Simulation summary

Calculations on rhombohedral Sc5As3Te2 [R-3m] with DFT (r2SCAN) yield a volume of 22 Å3/atom.
Calculations on CsBaP [P63/mmc] with r2SCAN+rVV10 yield a volume of 34 Å3/atom.
With DFT (r2SCAN), we obtain for triclinic Rb2Ba4Sn7Sb2O24 [P-1] a volume of 16 Å3/atom.
With hybrid DFT (HSE06), we obtain for monoclinic BaY4Ge3Si2O17 [P21/m] a volume of 14 Å3/atom.